{"formula": "TlAgIrBr6", "sg": "P312", "xc": "r2SCAN+rVV10", "nearest neighbours (Ir–Br) [Å]": 2.49, "nearest neighbours (Ag–Br) [Å]": 2.78, "nearest neighbours (Tl–Br) [Å]": 3.14}
{"formula": "Sr3Zn2Sn3", "sg": "Cmcm", "xc": "r²SCAN", "resistivity times mean free path along worst axis [×10⁻¹⁶ Ω m²]": 261}
{"formula": "ReNa₂F₇", "sg": "#15", "xc": "r²SCAN", "Neel temperature [K]": 5.8, "mean field temperature [K]": 12, "Curie Weiss temperature [K]": -13, "magnon bandwidth [meV]": 3.3, "fastest magnon speed [km/s]": 2.0, "slowest magnon speed [km/s]": 0.53}
{"formula": "Sc(NO₃)₂(OH)·3H₂O", "sg": "#2", "xc": "r2SCAN+rVV10 shifted to the HSE06 gap", "onset of direct absorption at 1 per μm [eV]": 5.85, "computed onset above band gap [eV]": 0.25, "onset of direct absorption at 10 per μm [eV]": 6.60, "direct absorption at 589 nm [per μm]": 0.00, "efficiency of an ideal solar cell 0.5 μm thick by direct absorption [%]": 0.0}
{"formula": "Tl3BBr6", "sg": "Cmc21", "xc": "r2SCAN+rVV10", "electrons per atom (filled shells, Tl 6s)": 1.9, "band centre from the valence band top (filled shells, Tl 6s) [eV]": -3.44, "electrons per atom (filled shells, Tl 6p)": 0.9, "electrons per atom (filled shells, B 2p)": 2.2, "electrons per atom (filled shells, Br 4p)": 5.2, "band centre from the valence band top (filled shells, Br 4p) [eV]": -1.96}
{"formula": "InTlK₂Cl₄", "sg": "#10", "xc": "r2SCAN+rVV10", "distance to the next valence band [eV]": 0.68}
{"formula": "RhSi₄P₄", "sg": "#1", "xc": "r²SCAN", "formation energy [eV/atom]": -0.3}
{"formula": "In₄I₃Cl", "sg": "#65", "xc": "HSE", "computed band gap [eV]": 1.3}
{"formula": "MnScAsO", "sg": "#129", "xc": "HSE", "computed band gap [eV]": 1.0}
{"formula": "Ga₅CuRh₄", "sg": "#123", "xc": "r²SCAN", "states at the Fermi level [per eV per atom]": 0.26}
{"formula": "La5AgSn3", "sg": "P63/mcm", "xc": "r²SCAN", "mean Bader charge (La) [e]": 1.26, "mean Bader charge (Ag) [e]": -0.83, "mean Bader charge (Sn) [e]": -1.82}
{"formula": "NiZnTe", "sg": "#160", "xc": "r2SCAN+rVV10", "mean Bader charge (Zn) [e]": 0.38, "mean Bader charge (Ni) [e]": -0.15, "mean Bader charge (Te) [e]": -0.23}
{"formula": "CeRb₂TeO₆", "sg": "#225", "xc": "r2SCAN shifted to the HSE06 gap", "onset of direct absorption at 10 per μm [eV]": 3.51, "direct absorption at 589 nm [per μm]": 0.00, "efficiency of an ideal solar cell 0.5 μm thick by direct absorption [%]": 1.3}
{"formula": "Ni3Zn2Sb", "sg": "P-3m1", "xc": "r²SCAN", "resistivity times mean free path along worst axis [×10⁻¹⁶ Ω m²]": 9.76}
{"formula": "Na2Pu2TiSe6", "sg": "C2/m", "xc": "r2SCAN+rVV10", "states at the Fermi level [per eV per atom]": 0.037}
{"formula": "RuNiSb₄", "sg": "#10", "xc": "r²SCAN", "volume [Å³/atom]": 21}